crystal  space group  case  functional  remark  result
La2NS  P63/mmc, #194  -  r2SCAN meta-GGA  -  enthalpy of formation -1.95 eV/atom
CuFeMo2O8  C2/c, #15  -  r2SCAN+U  the magnetic order is undecided  net magnetization 0.42 Bohr magnetons per atom
Ra2HfTiO6  Fm-3m  -  r2SCAN meta-GGA  -  shear modulus μ 109 GPa; Young modulus 269 GPa
MgRh2IrGaGe  Pnma, #62  -  r2SCAN meta-GGA  -  enthalpy of formation -0.58 eV/atom
Si(CN2)2  Pn-3m, #224  -  HSE06 hybrid DFT  -  theoretical minimum direct band gap 5.57 eV; density ρ 1.23 g/cm3; formation energy ΔE_cp relative to the most competing phases 235 meV atom⁻¹
Nb5Pd4Au6  P42/n  (100) surface  r2SCAN meta-GGA  -  work function φ 4.78 eV
Gd12YCu3O24  P-1, #2  -  HSE06 hybrid DFT  -  density ρ 7.67 g/cm3; formation energy ΔE_cp relative to the most competing phases 81 meV atom⁻¹
NbAsO4  P21/c, #14  -  r2SCAN+rVV10  -  enthalpy of formation -2.25 eV/atom